Calculated properties

At the hybrid DFT (HSE06) level, a nitrogen–oxygen defect pair (N_{i}–O_{i}) in diamond cubic elemental silicon (charge 0, spin 1/2, about Cs symmetry, nucleus: Si with 1 O at 1.64 Å, 1 N at 1.74 Å and 2 Si at 2.32 to 2.33 Å, 2.94 Å from the atom with the most spin) (remark: this charge is never the stable one; the isotropic part lacks core polarization) shows a weakest principal silicon-29 hyperfine coupling of -28.7 MHz, a ²⁹Si principal hyperfine coupling constant (intermediate in magnitude) of -29.0 MHz and a largest-magnitude principal value of the ²⁹Si hyperfine tensor of -35.0 MHz.
At the hybrid DFT (HSE06) level, a boron–nitrogen defect pair (B_{C}–N_{C}) in 4H-carborundum (4H polytype, charge +1, spin 1/2, on the hexagonal site of C and the quasi-cubic site of C, about C1 symmetry, nucleus: Si with 3 C at 1.87 to 1.90 Å and 1 B at 2.00 Å, 2.0 Å from the atom with the most spin) (remark: the isotropic part lacks core polarization) shows a weakest principal silicon-29 hyperfine coupling of -2.26 MHz, a ²⁹Si principal hyperfine coupling constant (intermediate in magnitude) of -3.88 MHz and a largest-magnitude principal value of the ²⁹Si hyperfine tensor of -67.8 MHz.